Calculated properties

The In vacancy at the In core of the 60° perfect dislocation in indium monophosphide (InP) (F-43m) (Burgers vector 1/2⟨110⟩, line along ⟨110⟩, glide plane (111), core structure: glide set, with a 5/7 ring and a single period, one defect per 16.7 Å of line) was studied in HSE06 on r2SCAN geometries (remark: the same calculation in r2SCAN missed its lab check in Si; includes the potential of a charged line, which depends on the cell; a neighbour fills the vacancy at the core or in the bulk), where its dislocation binding energy for a Fermi level 0.24 eV above the valence band maximum, positive if attractive equals 1.58 eV and its dislocation binding energy for a Fermi level 1.2 eV above the valence band maximum, positive if attractive equals 2.54 eV. An O atom (neighbours In at 2.06 Å (which has 6 O), In at 2.09 Å (5 O), In at 2.12 Å (6 O), In at 2.36 Å (6 O)) in a-In-Ga-O (cation ratio In:Ga = 2:1) (defect-free, quenched sample 4, 1 eV broadening, energy scale calibrated to ZnO's measured peak) was studied in r2SCAN with a full core hole (remark: not checked against measurements; a learned potential made the glass), where its absolute height of the 1st of 4 peaks in the oxygen K-edge absorption spectrum equals 1.06 Mb, its X-ray absorption cross-section σ at the 2nd of 4 O K-edge peaks equals 0.77 Mb, its O K-edge XANES intensity at the top of peak 3 of 4 (as a cross section) equals 0.79 Mb and its photoabsorption cross-section σ at O K-edge peak 4 of 4 equals 0.40 Mb. Within PBE0-D3(BJ)/SMD//B3LYP-D4 with no outer waters, the aqueous complexation reaction [Co(C3H4N2)(H2O)5]3+ + C3H4N2 = [Co(C3H4N2)2(H2O)4]3+ + H2O (ligand, in any protonation state: imidazole) (remark: the same calculation in ωB97M-V/SMD missed its lab check; the method's mean absolute error on like measurements is 10.0 log units; a species may have a lower form) is found to have a log₁₀ K_bind (25 °C) of 10.9. Interstitial Pd (Pd_{i}) in hafnium(III) nitride (HfN) (Fm-3m) was studied in RPBE on r2SCAN geometries (remark: not checked against measurements; it pushes an atom of N off its site), where its dissolution energy of Pd, referenced to bulk Pd equals 8.17 eV. Within HSE06 hybrid DFT, a defect pair of Y at the Ge position and N at the O position (Y_{Ge}–N_{O}) in quartz-type germanium oxide (charge +1, spin 1/2, about C1 symmetry, nucleus: N with 1 O at 1.33 Å, 1 Ge at 1.89 Å and 1 Y at 2.37 Å, part of the defect and with the most spin) (remark: a lower, rearranged state exists) is found to have a nitrogen-14 hyperfine interaction tensor eigenvalue closest to zero of -5.57 MHz, a ¹⁴N principal hyperfine coupling constant (middle by magnitude) of -8.31 MHz, a principal ¹⁴N hyperfine coupling constant of largest magnitude of 99.8 MHz and a part of the ¹⁴N hyperfine constant a_iso due to core-electron spin polarization of -35.4 MHz. the Ge-Ge bond of the germanium cluster model Ge(GeH3)2(OH)-GeH3 undergoing oxidation by H2O2 plus F⁻ in aqueous solution (3 further explicit waters, etchant at 1 mol/L, its parts already together, multistep oxidation) was studied in ωB97M-V/SMD//B3LYP-D4 (remark: this method missed its lab check; ωB97M-V's barriers for Ge and SiGe are far above those from measured etch rates), where its Gibbs free energy of activation ΔG‡ at 25 °C for the greatest climb from the reactants or any previously reached minimum equals 129.1 kJ mol⁻¹ and its log10 of the per-bond transition state theory rate in s⁻¹ at 25 °C with 1 M preformed etchant complex equals -9.8. Within r2SCAN meta-GGA, an O atom (bonded to 1 In, 1 Ga and 1 Zn; to 1 In and 2 Ga without the defect; 1.98 Å from the defect) at an O vacancy (charge +2; the missing O was bonded to 1 In, 2 Ga and 1 Zn; nearest metals Zn at 2.2 Å, Ga at 2.3 Å, Ga at 2.3 Å, In at 2.5 Å and Ga at 3.3 Å) in amorphous multicomponent oxide with In, Ga and Zn cations in a mole ratio of 2:3:1 (remark: not checked against measurements; a learned potential made the glass; includes a lasting rearrangement of the glass; without the cell's charged background, about 0.2 eV higher per unit of positive charge; with the core hole its sign may differ) is found to have an initial-state oxygen 1s core-electron binding energy minus its mean value in the film without defects of -0.16 eV and an initial-state O 1s core-level binding energy shift relative to the same atom in the defect-free structure of 0.38 eV. An O atom (bonded to 2 Ga and 1 Zn; 3.55 Å from the defect) at an O vacancy holding two H (charge +2; as one H on metal and a hydroxyl; the missing O was bonded to 2 In and 2 Zn; nearest metals Zn at 1.9 Å, In at 2.2 Å, In at 2.5 Å, Zn at 2.6 Å and Ga at 3.3 Å) in amorphous multicomponent oxide with In, Ga and Zn cations in a mole ratio of 1:1:2 was studied in r2SCAN meta-GGA (remark: such values missed their lab check; a learned potential made the glass), where its NQCC C_Q for ¹⁷O equals 4.74 MHz and its electric-field-gradient (EFG) asymmetry η equals 0.19.